Relaxed structures from a DFT study of Be on B's site next to Mg on B's site in BN (F-43m)

They can include metastable forms, forms that only their symmetry keeps from distorting, and reference structures, such as a clean host or a free molecule. Many lattices were held, and may come from another functional. Learned potentials proposed many of the starting structures, and made any amorphous part.

A supercell with the defect (106 B, 1 Be, 1 Mg and 108 N atoms, charge -1, net moment 1 μB), relaxed in HSE06:
216
Lattice="0 10.8294 0 -10.8294 0 0 0 0 10.8294" pbc="T T T"
B -7.214 0.003 0.002
B -9.032 5.414 0
B -0.001 7.212 0
B -5.411 9.03 0.002
N -2.55 0.754 0.753
N -0.852 2.645 0.843
N -4.661 2.865 0.752
N -2.77 4.563 0.843
N -9.911 0.886 0.898
N -6.317 0.909 0.905
N -8.125 2.709 0.899
N -9.93 4.51 0.903
N -6.356 4.552 0.896
N -8.132 6.326 0.901
N -4.528 6.333 0.898
N -0.905 6.314 0.903
N -9.918 8.112 0.901
N -6.322 8.125 0.901
N -2.705 8.119 0.899
N -8.119 9.922 0.901
N -4.506 9.927 0.905
N -0.863 9.888 0.896
B -10.827 1.802 1.785
B -7.218 1.806 1.804
Mg -3.554 1.862 1.799
B -9.029 3.61 1.804
B -5.446 3.64 1.767
Be -1.771 3.643 1.76
B -10.826 5.418 1.814
B -7.235 5.429 1.8
B -3.613 5.417 1.785
B -9.024 7.22 1.804
B -5.419 7.224 1.802
B -1.804 7.216 1.804
B -10.815 9.009 1.8
B -7.227 9.017 1.807
B -3.608 9.026 1.804
B -9.02 10.825 1.802
B -5.428 10.816 1.833
B -1.775 10.799 1.767
N -8.123 0.9 2.709
N -0.9 0.903 2.708
N -9.926 2.71 2.709
N -6.322 2.707 2.705
N -8.125 4.517 2.709
N -4.512 4.515 2.708
N -9.916 6.328 2.712
N -6.322 6.322 2.708
N -2.705 6.318 2.708
N -8.126 8.118 2.71
N -4.514 8.121 2.709
N -0.898 8.119 2.709
N -9.922 9.922 2.708
N -6.343 9.901 2.713
N -2.708 9.922 2.705
N -4.632 0.782 2.849
N -0.841 4.573 2.783
N -2.544 2.87 2.981
B 0.001 -0.001 3.607
B -9.026 1.806 3.608
B -5.442 1.776 3.636
B -10.812 3.627 3.624
B -7.219 3.609 3.607
B -9.021 5.418 3.613
B -5.415 5.415 3.607
B -1.787 5.432 3.624
B -10.826 7.223 3.613
B -7.221 7.219 3.611
B -3.608 7.218 3.608
B -9.025 9.023 3.611
B -5.421 9.015 3.616
B -1.806 9.025 3.607
B -7.229 10.823 3.616
B -3.639 10.802 3.636
B -1.768 1.801 3.676
B -3.614 3.646 3.676
N -9.923 0.9 4.516
N -6.349 0.898 4.545
N -2.707 0.891 4.535
N -8.124 2.708 4.515
N -4.524 2.707 4.535
N -9.909 4.519 4.531
N -6.319 4.514 4.513
N -8.121 6.32 4.515
N -4.515 6.321 4.516
N -0.895 6.335 4.531
N -9.924 8.123 4.515
N -6.322 8.117 4.517
N -2.706 8.12 4.515
N -8.127 9.922 4.517
N -4.517 9.895 4.545
N -0.901 9.925 4.513
N -0.862 2.717 4.56
N -2.698 4.552 4.56
B -10.81 1.801 5.434
B -7.232 1.802 5.426
B -3.611 1.803 5.426
B -9.018 3.612 5.421
B -5.423 3.611 5.423
B -1.794 3.62 5.44
B -10.823 5.421 5.422
B -7.22 5.416 5.414
B -3.613 5.433 5.434
B -9.023 7.221 5.416
B -5.418 7.22 5.416
B -1.802 7.226 5.42
B -10.828 9.024 5.414
B -7.222 9.022 5.417
B -3.613 9.012 5.426
B -9.024 10.826 5.416
B -5.422 10.822 5.426
B -1.804 10.821 5.423
N -8.127 0.9 6.322
N -4.515 0.9 6.322
N -0.896 0.897 6.323
N -9.917 2.708 6.326
N -6.324 2.709 6.322
N -2.705 2.71 6.324
N -8.121 4.516 6.318
N -4.518 4.519 6.323
N -0.895 4.52 6.329
N -9.923 6.321 6.321
N -6.321 6.32 6.316
N -2.707 6.327 6.325
N -8.123 8.122 6.318
N -4.515 8.117 6.322
N -0.899 8.123 6.318
N -9.924 9.923 6.316
N -6.322 9.922 6.323
N -2.706 9.92 6.322
B -9.02 1.802 7.219
B -5.417 1.806 7.222
B -1.801 1.803 7.223
B -10.825 3.61 7.225
B -7.224 3.613 7.217
B -3.612 3.614 7.223
B -9.025 5.416 7.221
B -5.421 5.421 7.217
B -1.804 5.419 7.225
B -10.828 7.219 7.221
B -7.221 7.221 7.219
B -3.612 7.224 7.219
B -9.023 9.023 7.219
B -5.416 9.024 7.222
B -1.802 9.02 7.217
B -10.823 10.823 7.217
B -7.22 10.828 7.222
B -3.609 10.827 7.222
N -9.913 0.896 8.11
N -6.319 0.902 8.119
N -2.704 0.898 8.117
N -8.126 2.709 8.11
N -4.517 2.711 8.117
N -0.897 2.706 8.117
N -9.926 4.514 8.121
N -6.329 4.521 8.11
N -2.709 4.518 8.117
N -8.125 6.321 8.12
N -4.518 6.331 8.11
N -0.9 6.318 8.121
N -9.924 8.119 8.12
N -6.32 8.125 8.121
N -2.706 8.118 8.11
N -8.119 9.924 8.121
N -4.513 9.925 8.119
N -0.893 9.915 8.11
B -5.41 0.005 9.028
B -10.81 1.795 9.006
B -7.23 1.809 9.011
B -3.607 1.807 9.026
B -9.024 3.609 9.019
B -5.43 3.623 9.007
B -1.808 3.606 9.027
B -7.226 5.42 9.021
B -3.619 5.434 9.006
B -0.004 5.41 9.028
B -9.026 7.218 9.025
B -5.419 7.226 9.021
B -1.806 7.22 9.019
B -10.824 9.018 9.021
B -7.218 9.027 9.025
B -3.606 9.014 9.011
B -9.018 10.825 9.021
B -1.791 10.815 9.007
N -8.119 0.899 9.922
N -4.507 0.907 9.923
N -0.86 0.879 9.872
N -9.911 2.704 9.908
N -6.353 2.715 9.89
N -2.709 2.705 9.915
N -8.131 4.519 9.92
N -0.906 4.509 9.923
N -4.535 4.555 9.872
N -9.929 6.315 9.925
N -6.328 6.33 9.918
N -2.711 6.333 9.908
N -8.121 8.123 9.924
N -4.515 8.125 9.922
N -0.895 8.113 9.92
N -9.914 9.916 9.918
N -6.314 9.93 9.927
N -2.699 9.891 9.89
B -9.021 1.801 10.824
B -5.438 1.843 10.803
B -1.753 1.76 10.786
B -7.233 3.62 10.82
B -0.001 3.587 10.822
B -3.654 3.661 10.786
B -5.429 5.433 10.816
B -1.828 5.414 10.822
B -7.224 7.224 10.827
B -3.613 7.223 10.824
B -9.02 9.02 10.827
B -1.795 9.011 10.82
B -10.811 10.815 10.816
B -3.571 10.807 10.803
